DFT results

Task: estimate the r2SCAN+rVV10 with PBEsol's Born charges and ε∞ result for anatase-phase TiO$_2$ with 1 Sr substituted for Ti and 1 O atom removed in a cell of 8 formula units (lowest-energy configuration in the search, zero-stress geometry, symmetry P1, a ≤ b along the parent anatase axes, single-domain crystal at constant strain, 0 K) (remark: this method missed its lab check; the anatase cell is probably only metastable; the anatase cell is partly reconstructed).
Answer: mean static relative permittivity 22.9, static dielectric constant along a 29.5, static relative permittivity along the b axis 18.2 and static dielectric constant along c 20.9

Q: What does r2SCAN on r2SCAN+rVV10 geometries give for intact adsorbed acetic acid on bare Co(0001) surface (adsorbate coverage of 1.19 per nm²)?
A: The work function of the adsorbate-covered surface is 3.75 eV.